Computed values

At the HSE06+D3(BJ) level, monoclinic C$_6$H$_5$ClN$_2$O$_2$ [Pc, monoclinic] (at p = 2 GPa) shows a calculated band gap of 1.98 eV. According to DFT-HSE06, CdSnZn2Te4 [I-4] (+0.75% biaxial strain in the (001) plane) has a calculated band gap of 0.89 eV. According to DFT-HSE06, 6H hexagonal perovskite Ba$_3$SrTa$_2$O$_9$ ((0001) plane strained biaxially by +1.6%) has a calculated band gap of 5.62 eV. According to DFT-HSE06, monoclinic Cs$_2$Hg$_2$Br$_2$I$_3$Cl [Pm, monoclinic] (uniaxial strain ε = -0.8% along [001]) (remark: doubtful: it relaxed to a cell whose proportions differ from the given one's by over 8%) has a calculated band gap of 3.39 eV. At the r²SCAN+rVV10 level, rhombohedral Au$_3$TeO$_3$F$_3$ [R3, rhombohedral] shows a calculated band gap of 0.00 eV. At the DFT-HSE06 level, orthorhombic Cs$_2$TiF$_2$Br$_2$Cl$_2$ [Fmmm, orthorhombic] shows a calculated band gap of 3.21 eV. According to DFT-PBEsol, cubic PdGa [Pm$\bar{3}$m, cubic] has a calculated band gap of 0.00 eV. At the DFT-r2SCAN level, TaNbAu6Zn4 [P4/mmm] (at 15 GPa) shows a calculated band gap of 0.00 eV. In the lab, SiO2 (phase not stated) shows a band gap of 9.0 eV (300 K). At the DFT-r2SCAN level, tetragonal SiO$_2$ (silica) [I4/m, tetragonal] shows a calculated band gap of 7.35 eV. According to DFT (LDA), ZrGeO4 [R-3m] (on the lattice of ZrTiO4) has a calculated band gap of 1.57 eV. According to DFT-PBEsol, orthorhombic GeSnC [Fdd2, orthorhombic] has a calculated band gap of 0.00 eV. At the DFT-HSE06 level, rhombohedral Na$_4$HgP$_2$ [R$\bar{3}$m, rhombohedral] shows a calculated band gap of 1.64 eV. According to optB88-vdW, rhombohedral Pd$_3$CuSn$_2$Sb$_6$ [R$\bar{3}$, rhombohedral] has a calculated band gap of 0.00 eV. At the DFT-r2SCAN level, Au2CuZn [P4/mmm] shows a calculated band gap of 0.00 eV. At the HSEsol level, hexagonal NbS (niobium monosulfide) [P$\bar{6}$m2, hexagonal] ((10$\bar{1}$0) plane strained biaxially by +1%) shows a calculated band gap of 0.00 eV. At the DFT-r2SCAN level, NbTi6Mo [P4/mmm] (on the lattice of NbW6Mo) shows a calculated band gap of 0.00 eV. At the r²SCAN+D3(BJ) level, orthorhombic In$_3$B$_3$N$_4$P$_2$ [Amm2, orthorhombic] (at p = 5 GPa) shows a calculated band gap of 0.00 eV. At the DFT (LDA) level, tetragonal V$_2$FeCo [P4/mmm, tetragonal] (constrained to the Ti$_2$FeCo lattice) shows a calculated band gap of 0.00 eV. At the GLLB-SC level, tetragonal LiAg$_2$TaSe$_4$ [I$\bar{4}$, tetragonal] (uniaxial strain ε = -4.5% along [100]) shows a calculated band gap of 1.92 eV. According to DFT-HSE06, MgBeMn2Te4 [Cm] (+4.5% uniaxial strain along [010], other dimensions held) has a calculated band gap of 2.71 eV. At the DFT-HSE06 level, trigonal Gd$_2$CN$_2$O$_2$ [P$\bar{3}$m1, trigonal] ((0001) plane strained biaxially by -0.8%) shows a calculated band gap of 5.05 eV. According to DFT-r2SCAN, cubic VAu$_3$ [Pm$\bar{3}$m, cubic] (parallel spins) has a calculated band gap of 0.00 eV. At the PBEsol+DMFT level, orthorhombic MnGa$_2$SbO$_8$ [Cmmm, orthorhombic] (at p = 15 GPa) shows a calculated band gap of 0.00 eV. According to DFT-HSE06, TaCr2Mo8 [C2/m] (on the lattice of TaW2Mo8) has a calculated band gap of 0.00 eV. According to DFT-PBEsol, orthorhombic KTlCdSnS$_4$ [I222, orthorhombic] has a calculated band gap of 2.17 eV. At the evGW0@r²SCAN level, rhombohedral CuInSi$_2$O$_6$ [R3, rhombohedral] ((0001) plane strained biaxially by -0.5%) shows a calculated band gap of 2.53 eV. According to AM05, monoclinic Sn$_2$GeSe$_3$ [C2/c, monoclinic] has a calculated band gap of 0.00 eV. At the HSE06+D3 level, monoclinic C$_4$S$_6$ [P2$_1$/c, monoclinic] ((010) plane strained biaxially by -3%) shows a calculated band gap of 2.54 eV. According to vdW-DF2, monoclinic CBr$_2$OS [P2$_1$/c, monoclinic] (constrained to the CCl$_2$OS lattice) has a calculated band gap of 1.92 eV. According to mBEEF, cubic TaCu [Pm$\bar{3}$m, cubic] has a calculated band gap of 0.00 eV. At the DFT-PBEsol level, CrPd2 [P21/m] shows a calculated band gap of 0.00 eV. According to HSE06+D3, H3PS4 [Cm] has a calculated band gap of 4.05 eV.